Computed values

## gaseous InCl2(hfac), name: dichloro(hexafluoroacetylacetonato)indium
PBE0-D3(BJ)//ωB97X-D3(BJ) results
remark: not checked against measurements
ionisation energy (vertical): 10.45 eV
adiabatic IP: 9.79 eV
vertical electron affinity: 2.03 eV
adiabatic electron affinity: 2.65 eV
VDE of the anion: 3.23 eV

## clean Pt(111), ordered monolayer of the carboxylic acid C5H10O2 (R-COOH → RCOO* + ½ H2, R = butyl), packing density 5 molecules/nm², 1 per supercell
optB88-vdW on rev-vdW-DF2 geometries results
remark: not checked against measurements
reaction energy per molecule relative to the uncoated surface and gas-phase molecules (negative = favorable): -0.71 eV

## tricarbonyl(1,3-cyclohexadiene)ruthenium adsorbed on Mo(110), with half a layer of O in threefold hollows (2×1), non-dissociative adsorption, θ = 0.89 nm⁻²
r2SCAN+rVV10 results
remark: a bond of the surface opens
E_def(surface): 0.82 eV
deformation energy of the adsorbate: 3.82 eV
interaction energy between the deformed adsorbate and the deformed surface: -6.95 eV

## amorphous In-Zn oxide (In:Zn = 2:1), Zn atom (bonded to 4 O; 3.53 Å from the defect) at an O vacancy holding one H (charge +1; as H on metal; the missing O was bonded to 4 In; nearest metals In at 1.9 Å, In at 2.4 Å, In at 2.4 Å, In at 2.8 Å and Zn at 3.5 Å)
LAK on r2SCAN geometries results
remark: such values missed their lab check; a learned potential made the glass
nuclear quadrupole coupling constant C_Q of ⁶⁷Zn: 9.6 MHz

## initially bare Ru(0001), then modified (added Cl: 4.0 per nm²), recoil ejection of RuCl from the surface, kick along the outward normal to the group fragment of 1 Ru and 1 Cl as a whole with ligands that it shared with its neighbours, which has 9 Ru-Ru and 2 Cl-Ru bonds to the surface and whose Ru lies 1.95 Å below the highest atom, 0.76 nm² cell at 0 K, one trajectory after a recoil of 9.425 eV
r2SCAN molecular dynamics results
greatest force pulling the fragment of 1 Ru and 1 Cl back: 3.41 eV/Å
rise of the fragment of 1 Ru and 1 Cl at the greatest force: 0.54 Å
angle of its flight from the normal (as the fragment of 1 Ru and 1 Cl comes clear): 4 degrees
kinetic energy of its lateral motion (as the fragment of 1 Ru and 1 Cl comes clear): 0.00 eV
kinetic energy of its rotation and vibration (as the fragment of 1 Ru and 1 Cl comes clear): 0.37 eV
kinetic energy of the slab (as the fragment of 1 Ru and 1 Cl comes clear): 0.25 eV

## the product complex of the gas-phase protolysis InCl2I + HI → InClI2 + HCl, singlet
ωB97X-D3(BJ) results
d(H–Cl) for the bond formed by the reaction: 1.29 angstrom
H-Cl Mayer bond order (bond formed by the reaction): 0.93

## gas-phase dissociative electron attachment e⁻ + SbH(iPr)2 → SbH(iPr) + iPr⁻
CCSD(T)//ωB97X-D3(BJ) results
remark: not checked against measurements
thermochemical onset at 0 K: 2.44 eV

## Ta(NtBu)(NEt2)3 adsorbed on bare Si0.5Ge0.5(100), with buckled dimers (p(2×2)), non-dissociative adsorption, θ = 0.41 nm⁻²
r2SCAN+rVV10 results
remark: partly dissociated, with a bond stretched by over 18%; one random arrangement of the alloy
minimum Ta-Ge distance between adsorbate Ta and surface Ge: 2.73 angstrom
minimum N-Si distance between adsorbate N and surface Si: 1.76 angstrom
largest Ta-N bond length change upon adsorption: 0.349 angstrom
largest C-N bond length change upon adsorption: 0.073 angstrom
largest C-H bond length change upon adsorption: -0.011 angstrom

## 4H-SiC (P6₃mc, no. 186), P incorporated on the C sublattice next to Ti incorporated on the Si sublattice, 4H polytype, charge +1, on the C site with 4 Si at 1.89 Å and the Si site with 4 C at 1.88 to 1.89 Å, atom: P with 3 Si at 2.16 Å and 1 Ti at 2.39 Å, part of the defect
r2SCAN results
QTAIM atomic charge of P in the ground state: -1.81 e

## reaction AlI* → Al* + I* on Al/Cu-terminated θ-CuAl2(101)
r2SCAN+rVV10//rev-vdW-DF2 results
remark: the same calculation in rev-vdW-DF2 missed its lab check
activation barrier relative to the adsorbed reactant: 0.15 eV
transition-state level on the energy profile, with the gas-phase reactant as zero: -2.34 eV

## cubic In₂O₃, Ga incorporated on the In sublattice next to Mg incorporated on the In sublattice, charge 0, spin 1/2, on the In site with 6 O at a mean 2.18 Å and the In site with 6 O at a mean 2.19 Å, about C1 symmetry, nucleus: Mg with 6 O at 2.09 to 2.19 Å, part of the defect, 2.15 Å from the atom with the most spin
HSE06 results
remark: a lower, rearranged state exists; the isotropic part lacks core polarization
²⁵Mg HFC principal component A_ii (smallest in magnitude): 3.13 MHz
intermediate-magnitude principal value of the ²⁵Mg hyperfine tensor: 3.80 MHz
principal value of A(²⁵Mg) with the greatest magnitude: 3.88 MHz

## reaction Ir(hfac)(CO)2* → Ir(CO)2* + hfac* on Ir(111) precovered with 11.2 Al per nm², 1.61 nm² cell, hfac: hexafluoroacetylacetonate
harmonic transition-state theory on r2SCAN+rVV10//rev-vdW-DF2 results
remark: the same calculation in rev-vdW-DF2 missed its lab check on clean surfaces' barriers; the surface itself rearranges; it may split as it lands; the search may have missed a lower arrangement of the layer; the saddle is mainly another motion than the bond's breaking; may be too fast, as any rise to the separated fragments isn't counted; further bonds break past the saddle
log10 of the forward rate constant in s⁻¹ at 200 °C: 10.9
log10 of the forward rate constant in s⁻¹ at 300 °C: 11.2
log10 of the forward rate constant in s⁻¹ at 400 °C: 11.5

## clean Cu(111), C atom (bonded to 2 H and 2 C; one of 2 alike) of intact adsorbed tricarbonyl(1,3-cyclohexadiene)ruthenium, surface concentration Γ = 1.14 nm⁻²
RPBE ΔSCF on r2SCAN+rVV10 geometries results
remark: not checked against measurements; partly dissociated, with a bond stretched by over 18%; at best metastable, as a reacted form is lower; a charge-transfer final state, so the main line may lie higher
core-level C 1s binding-energy shift (relative to C bonded to 2 H and 2 C in gaseous Ru(chd)(CO)3, after adding the adsorbate-free surface's work function): -1.05 eV

## V_Ga near the HfO₂/GaN(0001) interface, 3.5 Å into GaN from interface 1, Ga-polarity (0001) face of GaN touching HfO₂, 4 bonds to N
TASK results
remark: one site in one model; the same calculation in HSE06 missed its lab check
effective Hubbard correlation energy U of the defect at charge -2: 0.52 eV

## ZrSiO₄ (I4₁/amd, no. 141), Al incorporated on the Si sublattice next to the H interstitial, charge -1, spin 1/2, about C1 symmetry, nucleus: Zr with 8 O at 2.17 to 2.34 Å and 1 H at 2.49 Å, with the most spin
DD-PBE0 on HSE06 geometries results
remark: hardly checked against measurements for such a metal; this charge is never the stable one; much of the isotropic part may be the PAW potential's error; the isotropic part is numerically unsure by about 3 MHz; the orbital term is left out, and may be large; the isotropic part lacks core polarization
isotropic component of the ⁹¹Zr hyperfine tensor: 177 MHz

## monoclinic ZrO₂, Si incorporated on the Zr sublattice next to an O-site vacancy, charge -1, spin 1/2, on the O site with 3 Zr at a mean 2.09 Å, about C1 symmetry, nucleus: Zr with 6 O at 2.03 to 2.31 Å and 1 Si at 2.77 Å, 2.77 Å from the atom with the most spin
HSE06 results
f component of the site's PAW-sphere spin magnetisation: 0.001 electrons

## substitutional Co on Mo sites at the MoSi₂(110)/TiN(111) interface (tetragonal MoSi₂, Ti-terminated TiN), most compressed Mo site, solute density 1/0.71 nm⁻², coincidence cell 4:9, twist 0.1°, ε(TiN) = 0.9%, 0.6%
r2SCAN results
remark: not checked against measurements; an idealized interface, with no sites tried inside the TiN
solute segregation energy, referenced to a substitutional site in bulk MoSi₂ (negative values favour segregation): -0.10 eV

## amorphous-state ZrF₄, reaction Zr(OCH3)4* → Zr vacancy + Zr(OCH3)4(g) at a top Zr atom (originally bonded to 6 F), surface unit cell of 1.39 nm²
ωB97M-V//r2SCAN+rVV10 results
remark: not checked against measurements; a state may be metastable; one site of one small amorphous model
desorption energy of the etching product: 3.62 eV

## homogeneous gas-phase silylation step ReCl₅ + SiH₂Cl₂ → Re(SiHCl₂)Cl₄ + HCl
ωB97M-V//ωB97X-D3(BJ) results
remark: not checked against measurements; strong spin-orbit coupling is left out; an atom bridges the metal and another atom in the product
enthalpy change of the reaction at 298 K: 28.6 kJ mol⁻¹
Gibbs free energy of reaction at 100 °C and 1 bar: 31.9 kJ mol⁻¹
Gibbs free energy of reaction at 200 °C and 1 bar: 33.4 kJ mol⁻¹
Gibbs free energy of reaction at 300 °C and 1 bar: 34.8 kJ mol⁻¹
Gibbs free energy of reaction at 400 °C and 1 bar: 36.2 kJ mol⁻¹

## the aqueous equilibrium [Sr(C3H3O4)(H2O)6]⁺ + H2O ⇌ [Sr(C3H2O4)(H2O)7] + H⁺, ligand, in any protonation state: malonate
r2SCAN-D4/SMD//B3LYP-D4 with no outer waters and a literature proton hydration energy results
remark: the same calculation in ωB97M-V/SMD missed its lab check; the method's mean absolute error on like measurements is 4.0 log units
pK_a at 25 °C: 6.9

## α-cristobalite SiO2(101) with 4.9 single silanols per nm², reaction O-H* + GaCl3 → O-GaCl2* + HCl (first ligand exchange), 1.63 nm² cell
HSE06-D3(BJ)//r2SCAN+rVV10 with a CCSD(T) cluster correction results
remark: not checked against measurements
E_ads before reaction (negative = bound): -1.33 eV
overall reaction energy ΔE (isolated reactants → isolated products): -0.67 eV
reaction energy from isolated reactants to adsorbed products (before desorption): -1.01 eV
ΔE for desorption of the volatile product: 0.34 eV

## Pt(111)/monoclinic HfO₂(010)/Pt(111) stack, Pt atom (bonded to 1 H at 1.76 Å and 9 Pt at 2.73 to 2.86 Å; bonded to the added H; 2.0 Å into the electrode from the electrode's outer plane) at interstitial H (3.8 Å into the electrode from the electrode's outer plane) in a stack
r2SCAN ΔSCF results
remark: atoms' shifts narrowly missed their lab check; one small model of the interface; a lower structure may be missing
Pt 4f chemical shift relative to the same atom in the absence of the defect: 0.10 eV

## ZnTe, Ge incorporated on the Zn sublattice, charge state q = 0
HSE06 (partly with r2SCAN force constants) + T-matrix and Boltzmann transport results
remark: the same calculation in r2SCAN missed its lab check; from a small supercell, whose images affect the defect strongly
lattice thermal conductivity at room temperature for a defect concentration of 1 × 10¹⁷ cm⁻³: 17.7 W/m-K
lattice thermal conductivity at room temperature for a defect concentration of 1 × 10¹⁸ cm⁻³: 16.2 W/m-K
k_L (300 K, defect conc. 1e19 cm⁻³): 12.1 W/m-K
phonon thermal conductivity at room temperature and a defect density of 1 × 10²⁰ cm⁻³: 7.33 W/m-K
κ_ph (T = 300 K, n_def = 1 × 10²¹ cm⁻³): 3.13 W/m-K

## Si3N4 on the polar faces of Al0.25Ga0.75N, N vacancy (charge +1; 5.8 Å into the Al0.25Ga0.75N from the interface at the N face (000-1) of Al0.25Ga0.75N; nearest its centre are Ga at 1.9 Å, Ga at 1.9 Å and Al at 2.0 Å) in a stack
PBEsol on HSE06 geometries results
remark: atoms' shifts narrowly missed their lab check; one small model of the interface
initial-state ΔBE(Ga 2p) due to the defect (avg. of 2 atoms, 1.9 Å from defect center): 0.62 eV
initial-state contribution to the defect-induced Al 2p binding-energy shift of an atom 2.0 Å from the defect's center: 0.95 eV
initial-state contribution to the defect-induced Al 2p binding-energy shift of an atom 2.6 Å from the defect's center: 0.48 eV
defect-induced N 1s core-level binding energy shift (initial-state approximation, mean of 4 atoms at 3.1 Å from the defect centre, lower-valued of 2 groups there): 0.36 eV
change in N 1s binding energy on introducing the defect (initial-state model, 3-atom average for the higher-valued of 2 kinds of site 3.1 Å from the defect centre): 0.43 eV
initial-state N 1s shift from the defect for the 3rd highest-valued of 3 atom sorts at 3.2 Å from the defect's centre, averaged over 2 atoms: 0.28 eV

## Mo₃Si (Pm3̄n, no. 223), migration of the Cl interstitial
RPBE on rescaled r2SCAN geometries results
remark: not checked against measurements; one hop wasn't confirmed by a DFT saddle, so a barrier may be higher
activation barrier for 3D migration neglecting zero-point vibrational energy: 0.20 eV
energy barrier to diffusion in 3D with zero-point vibrational energy from r2SCAN: 0.18 eV

## SiO₂/Si(110), Si dangling bond (backed by three Si, a centre of the Pb family) near the interface, 0.7 Å into the Si from interface 2, total charge 0, reaction: Si• + H2 → Si-H + H
RPBE results
remark: one path at one site in one model; the same calculation in HSE06 missed its lab check
ΔE(∞), reactants and products each at infinite separation: 1.42 eV

## V_S + 2H defect close to the a-HfO₂/1L-MoS₂ interface, d = 1.5 Å from interface 1 into ML MoS₂
r2SCAN+rVV10 results
remark: one site in one model; not checked against measurements
binding energy of 2 H relative to free atoms (positive = bound), in charge state -2 before and after: 4.77 eV

## the reaction CH2CCHCCH2* → CH2CCHCCH* + H* on Ni/Si-terminated NiSi(010) (axes b < a < c)
RPBE//rev-vdW-DF2 results
remark: the barrier may be too low, as DFT didn't follow the whole path
activation barrier relative to the adsorbed reactant: 1.32 eV

## TiSi₂ (Cmcm, no. 63), Ag diffusing by the vacancy mechanism, substituting for Si, with an Si vacancy partner, cell setting a < c < b
optB86b-vdW on r2SCAN geometries results
remark: not checked against measurements; activation energies built on it missed their lab check
diffusion barrier along [100]: 0.65 eV
upper bound on the migration barrier within the (010) plane: 0.65 eV
upper limit on the migration energy for diffusion in all three dimensions: 2.15 eV
E_saddle,max (solute hops) − E_min (solute–vacancy pair): 0.65 eV

## H₂ on an otherwise clean Ni(111) surface, coverage 1.20 per nm², reacted: split into 2 × H (on Ni), 1 H-H bond opened
RPBE results
remark: the same calculation in r2SCAN+rVV10 missed its lab check; other products may be lower
adsorption energy of the reacted state relative to the gas-phase molecule (negative if exothermic): -0.76 eV

## Si-O bond hydrolysis of Si(OH)₃-OH with H₃PO₄ assistance in aqueous medium, extra explicit H2O: 3, etchant: 1 M, path: second alternative to the lowest found, mechanism: associative
r2SCAN-D4/SMD//B3LYP-D4 results
remark: this method missed its lab check
activation free energy at 25 °C (largest rise from the reactants or any earlier minimum): 68.1 kJ mol⁻¹

## RuSi (Pm-3m), in shear on (112) along [11-1], other stresses relaxed
r2SCAN results
remark: past the first instability in r2SCAN
strain perpendicular to the slip plane at a shear strain of 14%: 4.9 %
strain perpendicular to the slip plane at a shear strain of 17.5%: 6.6 %
strain perpendicular to the slip plane at a shear strain of 21%: 8.6 %
strain perpendicular to the slip plane at a shear strain of 24.5%: 10.7 %
strain perpendicular to the slip plane at a shear strain of 28%: 12.9 %
strain perpendicular to the slip plane at a shear strain of 31.5%: 15.1 %